Computed values

## Ag5Pd (R32)
r²SCAN+D3(BJ) results
formation energy: 0.0 eV per atom

## Ir2ZnGe (Fm-3m)
DFT (PBEsol) results
formation energy: -0.2 eV per atom

## V8Ir (I4/mmm)
HSE06 hybrid DFT results
formation energy: -0.3 eV per atom

## Pb2Ge3 (Imma)
DFT (PBEsol) results
formation energy: 0.3 eV per atom

## beta-BaZn2P2
r2SCAN meta-GGA results
formation energy: -0.8 eV per atom

## NaLi3Te2 (P-4m2)
r2SCAN meta-GGA results
formation energy: -1.2 eV per atom

## full-Heusler MnPd2Sn
r²SCAN+rVV10 results
formation energy: -0.6 eV per atom

## Zr2LiS4 (P2/m)
HSE06 hybrid DFT results
formation energy: -1.7 eV per atom

## Y2PtZn (P4/mmm)
r2SCAN meta-GGA results
formation energy: -0.9 eV per atom

## Hf3NbGa2N2 (P3m1)
RPA@r²SCAN results
formation energy: -1.0 eV per atom

## Ag2SnSb (R-3m)
DFT (PBEsol) results
formation energy: 0.1 eV per atom

## Mo2H (I41/amd)
DFT (PBEsol) results
formation energy: 0.1 eV per atom